Calculated properties

Au1 Ga1 (space group Pnma, #62), (110) surface plane, 4.7-Å-thick slab by PBEsol => density of states within about 0.2 eV of the Fermi level 0.397 states/eV per atom
YCuBi2 (space group P4/nmm), (100) surface, 9.0 Å film by LDA => density of states within about 0.2 eV of the Fermi level 0.467 states/eV per atom
Mo2 Si6 W1 (space group Fmmm, #69), (010) surface plane, 7.8-Å-thick slab by WC => density of states within about 0.2 eV of the Fermi level 0.571 states/eV per atom
Al1 O4 Sr2 (space group I4/mmm, #139) by MS0 => density of states within about 0.2 eV of the Fermi level 0.980 states/eV per atom
C1 Hf1 Te1 Zr1 (space group P-3m1, #164), (11-20) surface plane, 5.2-Å-thick slab by HSE06 => density of states within about 0.2 eV of the Fermi level 0.417 states/eV per atom
Mo6 Ta1 Ti2 (space group C2/m, #12), (010) surface plane, 13.2-Å-thick slab by rMS-RPBEl => density of states within about 0.2 eV of the Fermi level 0.915 states/eV per atom
Ag1 Au1 Sn2 (space group P2_1/m, #11), (001) surface plane, 21.1-Å-thick slab by vdW-DF (remark: doubtful) => density of states within about 0.2 eV of the Fermi level 0.383 states/eV per atom
CuBi (space group Pmma), sheet, 2 layers by r2SCAN+D4+SOC (remark: doubtful) => density of states within about 0.2 eV of the Fermi level 0.231 states/eV per atom
Fe2 O3 Se2 Sm2 (space group I4/mmm, #139), (100) surface plane, 3.9-Å-thick slab by PBEsol => density of states within about 0.2 eV of the Fermi level 1.920 states/eV per atom, spin polarisation near the Fermi level 86.02 %, largest spin moment on one atom 5.061 μB
Ag1 Nb1 S4 Ta1 (space group P3m1, #156), nanosheet, number of layers: 1 by MS-PBEl => density of states within about 0.2 eV of the Fermi level 0.368 states/eV per atom
Ag4 Au4 Pt1 (space group I4/mmm, #139), (110) surface plane, 12.1-Å-thick slab by SOGGA => density of states within about 0.2 eV of the Fermi level 0.248 states/eV per atom
CrMoCN (space group P-3m1), (11-20) surface, 4.1 Å film by LDA => density of states within about 0.2 eV of the Fermi level 0.780 states/eV per atom
B1 Pt2 (space group Fddd, #70), (010) surface plane, 6.4-Å-thick slab by r2SCAN+SOC (remark: doubtful) => density of states within about 0.2 eV of the Fermi level 0.390 states/eV per atom
Hf1 In1 Ir2 (space group I4/mmm, #139) by optB88-vdW => density of states within about 0.2 eV of the Fermi level 0.224 states/eV per atom, mean Fermi velocity 8.737 10⁵ m/s
MnZrS3 (space group P21/m) by PBEsol+SOC => density of states within about 0.2 eV of the Fermi level 0.281 states/eV per atom, largest spin moment on one atom 4.046 μB, largest orbital moment on one atom, in size 0.004 μB
Al1 Cu2 Ni1 (space group R3m, #160), (11-20) surface plane, 7.9-Å-thick slab by HSE06 => density of states within about 0.2 eV of the Fermi level 0.307 states/eV per atom
N1 Ta1 W1 (space group P31m, #157) by r²SCAN => density of states within about 0.2 eV of the Fermi level 0.447 states/eV per atom
LaYAgZn (space group P4mm), (110) surface, 10.2 Å film by HISS+SOC => density of states within about 0.2 eV of the Fermi level 0.706 states/eV per atom
Ba1 Cu1 Sn1 (space group C2/m, #12), (110) surface plane, 8.3-Å-thick slab by r²SCAN (remark: doubtful: this method may have relaxed the cell to another structure than the given one) => density of states within about 0.2 eV of the Fermi level 0.186 states/eV per atom
Heusler ScPd2Sn, (110) surface plane, 4.6-Å-thick slab by HSE06 => density of states within about 0.2 eV of the Fermi level 0.385 states/eV per atom
NaO3 (space group Imm2), (010) surface, 16.2 Å film by HSE06 => density of states within about 0.2 eV of the Fermi level 0.216 states/eV per atom
Ca3 Ga1 In2 Mg3 (space group P-62m, #189) by LDA (remark: doubtful) => density of states within about 0.2 eV of the Fermi level 0.538 states/eV per atom
AgCuAu2Sn2 (space group Immm) by r²SCAN => density of states within about 0.2 eV of the Fermi level 0.315 states/eV per atom
Ag1 Co2 Ir1 (space group R-3m, #166), (11-20) surface plane, 5.3-Å-thick slab by r²SCAN => density of states within about 0.2 eV of the Fermi level 0.724 states/eV per atom, spin polarisation near the Fermi level -28.50 %, largest spin moment on one atom 2.119 μB